Simulation summary

Si8C7Ge (space group Pm), +2.25% uniaxial strain along [001] | DFT-PBE | average volume per atom: 11.7 A^3/atom
Bi3Pb (space group Cm, no. 8) | PET-OMat-S (machine-learned potential) | average volume per atom: 35.6 A^3/atom
GeSi2 (space group Cm), at 2 GPa | Tersoff (force field) | average volume per atom: 20.4 A^3/atom
MgO4PtTi (space group Imma, no. 74), -2% uniaxial strain along [001] | MACE-MPA-0 (machine-learned potential) | average volume per atom: 12.0 A^3/atom